Computed values

Cu2GeSe3 (Cm)
functional: MACE-MPA-0 (machine-learned potential)
G_Hill: 16.27 GPa
polycrystalline Young's modulus (Hill): 44.22 GPa
isotropic Poisson ratio (VRH): 0.359
longitudinal acoustic velocity (polycrystalline average): 3.702 km s⁻¹
polycrystalline transverse sound velocity: 1.736 km s⁻¹
Debye temperature derived from elastic moduli: 206.4 K
measured: Cu2GeSe3 (Imm2): transverse speed of sound = 2.41 km/s (298 K, ultrasonic), Debye temperature = 168 K; Cu2GeSe3 (high-temperature cubic, F-43m): longitudinal speed of sound = 4.02 km/s (polycrystal, ultrasonic)

Mg3Nb2O8 (C2/m)
functional: PBEsol
G_Hill: 53.78 GPa
polycrystalline Young's modulus (Hill): 139.6 GPa
median optical transition energy: 8.078 eV
isotropic Poisson ratio (VRH): 0.298
longitudinal acoustic velocity (polycrystalline average): 6.664 km s⁻¹

Mn5Co (Cmmm)
functional: PET-OMat-S (machine-learned potential)
G_Hill: 90.77 GPa
polycrystalline Young's modulus (Hill): 221.7 GPa
isotropic Poisson ratio (VRH): 0.221
longitudinal acoustic velocity (polycrystalline average): 5.536 km s⁻¹
polycrystalline transverse sound velocity: 3.313 km s⁻¹
Debye temperature derived from elastic moduli: 488.3 K

Si5Ge4Sn (Imm2)
functional: PET-OMat-S (machine-learned potential)
G_Hill: 45.98 GPa
polycrystalline Young's modulus (Hill): 112.5 GPa
isotropic Poisson ratio (VRH): 0.224
Vickers hardness predicted by an empirical model: 6.943 GPa
longitudinal acoustic velocity (polycrystalline average): 5.716 km s⁻¹
polycrystalline transverse sound velocity: 3.409 km s⁻¹

HgPb3S3Se (Pmmm)
functional: PET-MAD-S 1.6 (machine-learned potential)
G_Hill: 16.82 GPa
polycrystalline Young's modulus (Hill): 45.86 GPa
isotropic Poisson ratio (VRH): 0.363
longitudinal acoustic velocity (polycrystalline average): 3.145 km s⁻¹
polycrystalline transverse sound velocity: 1.459 km s⁻¹
Debye temperature derived from elastic moduli: 164.7 K

In4AsSb3 (Pc)
functional: PET-OMat-S (machine-learned potential)
G_Hill: 18.33 GPa
polycrystalline Young's modulus (Hill): 47.32 GPa
highest zone-center phonon frequency of the computed cell: 188.8 1/cm
total-energy difference E − E(ordered I-42m): 2.048 meV atom⁻¹
isotropic Poisson ratio (VRH): 0.291
Vickers hardness predicted by an empirical model: 2.767 GPa

MoMnFeGa (F-43m)
functional: PET-OMat-S (machine-learned potential)
G_Hill: 94.51 GPa
polycrystalline Young's modulus (Hill): 249.5 GPa
elastic stiffness coefficient c11: 344.0 GPa
elastic stiffness coefficient c12: 174.6 GPa
elastic stiffness coefficient c44: 101.7 GPa
isotropic Poisson ratio (VRH): 0.320

V4NiGaC2 (P-6m2)
functional: SevenNet-0 (machine-learned potential)
G_Hill: 47.92 GPa
polycrystalline Young's modulus (Hill): 131.8 GPa
elastic stiffness coefficient c11: 239.6 GPa
elastic stiffness coefficient c12: 147.7 GPa
elastic stiffness coefficient c13: 145.4 GPa
elastic stiffness coefficient c33: 230.1 GPa

Fe2CoPt2Ni (P4mm)
functional: EAM (force field)
G_Hill: 51.91 GPa
polycrystalline Young's modulus (Hill): 142.6 GPa
elastic stiffness coefficient c11: 281.8 GPa
elastic stiffness coefficient c12: 132.1 GPa
elastic stiffness coefficient c13: 176.5 GPa
elastic stiffness coefficient c33: 185.6 GPa

PtAl (P6_3/mmc)
functional: PET-OMat-S (machine-learned potential)
G_Hill: 27.57 GPa
polycrystalline Young's modulus (Hill): 77.85 GPa
elastic stiffness coefficient c11: 152.8 GPa
elastic stiffness coefficient c12: 148.8 GPa
elastic stiffness coefficient c13: 99.01 GPa
elastic stiffness coefficient c33: 367.2 GPa

β-SnSe
functional: LDA
G_Hill: 20.58 GPa
polycrystalline Young's modulus (Hill): 54.03 GPa
isotropic Poisson ratio (VRH): 0.312
measured: SnSe (Pnma): Young's modulus = 26.4 GPa (ultrasonic pulse echo); SnSe (α, Pnma): shear modulus = 16 GPa, Poisson's ratio = 0.22

CoNi2PdGe4 (Pm)
functional: PET-OMat-S (machine-learned potential)
G_Hill: 51.57 GPa
polycrystalline Young's modulus (Hill): 137.3 GPa
isotropic Poisson ratio (VRH): 0.331
longitudinal acoustic velocity (polycrystalline average): 4.951 km s⁻¹
polycrystalline transverse sound velocity: 2.486 km s⁻¹
Debye temperature derived from elastic moduli: 342.3 K